(0001)-oriented β-Si3N4 with surface concentrations of 6.0 × 10¹⁴ NH2/cm² and 6.0 × 10¹⁴ NH/cm², surface N atom (bonded to H and Si, and to Si of the adsorbate; donating an H bond to N; level with the adsorbate-free surface's top heavy atom) beside the adsorbed product of the step N-H* + SiH2(NHtBu)2 → N-SiH2(NHtBu)* + tBuNH2, coverage 0.67 × 10¹⁴ cm⁻² by r2SCAN+rVV10 (remark: the product may have lower forms) → bond length N-H 1.02 Å, bond length N-Si 1.73 Å, bond length N-Si (to the adsorbate) 1.70 Å, hydrogen-bond length from H to its acceptor (donated to N) 1.99 Å
amorphous SiO2 with 4.1 OH groups/nm², N atom (in C6H16N, which has no bond to the surface; bonded to H and 3 C; donating an H bond to O) of reacted NEt3 (turned into C6H16N (with H from the slab, with no bond to the surface)), coverage 0.69 × 10¹⁴ cm⁻² by r2SCAN+rVV10 (remark: one small patch, and a learned potential made the glass; the surface is metastable, as it has a lower form; other products may be lower) → bond length N-H 1.08 Å, bond length N-C 1.50 Å, hydrogen-bond length from H to its acceptor (donated to O) 1.58 Å, height above the adsorbate-free surface's top heavy atom 0.1 Å